Simulation summary

Al6P2AsSb3 [P3m1, no. 156]; r2SCAN+D3(BJ) (remark: doubtful); mean electronic relative permittivity 8.984; long-wavelength refractive index (mean over directions) 2.997
LiNbRhIn [F-43m, no. 216]; DFT-PBEsol (remark: doubtful); mean electronic relative permittivity 26.85; long-wavelength refractive index (mean over directions) 5.182
B2Al2PAs3 [Cm, no. 8]; r2SCAN+D3(BJ) (remark: doubtful); mean electronic relative permittivity 9.526; long-wavelength refractive index (mean over directions) 3.086
LaOBr [P4/nmm]; DFT (LDA); mean electronic relative permittivity 4.734; long-wavelength refractive index (mean over directions) 2.176; birefringence (extraordinary less ordinary index) -0.072 [experiment: LaOBr (tetragonal, P4/nmm): refractive index = 2 (Tb- or Tm-doped phosphor)]
strontium indate [P21/m, no. 11]; AK13; mean electronic relative permittivity 3.523; long-wavelength refractive index (mean over directions) 1.877
NaIn2GaI4 [P2/m, no. 10], [001] axis strained uniaxially by +0.75%; DFT-PBEsol (remark: doubtful); mean electronic relative permittivity 7.240; long-wavelength refractive index (mean over directions) 2.691
CdSnO3 [P21/m]; DFT (r2SCAN); mean electronic relative permittivity 3.998; long-wavelength refractive index (mean over directions) 2.000
MgCd2HgSe4 [I-42m]; DFT-PBEsol (remark: doubtful); mean electronic relative permittivity 7.934; mean lattice thermal conductivity at 300 K 2.113 W/(m K); lattice thermal conductivity across the c axis at 300 K 2.159 W/(m K); mean lattice thermal conductivity at 300 K with a single isotope of each element 2.126 W/(m K)
ilmenite-type MgSnO3 [R-3]; DFT (r2SCAN); mean electronic relative permittivity 3.566; long-wavelength refractive index (mean over directions) 1.889; birefringence (extraordinary less ordinary index) -0.089
thortveitite-type indium germanate; DFT-PBEsol; mean electronic relative permittivity 3.995; long-wavelength refractive index (mean over directions) 1.999
InGaSb2O8 [P-1, no. 2]; DFT-PBEsol (remark: doubtful); mean electronic relative permittivity 4.750; long-wavelength refractive index (mean over directions) 2.179
SrAlGaTe4 [I222, no. 23]; DFT-PBEsol (remark: doubtful); mean electronic relative permittivity 9.150; long-wavelength refractive index (mean over directions) 3.025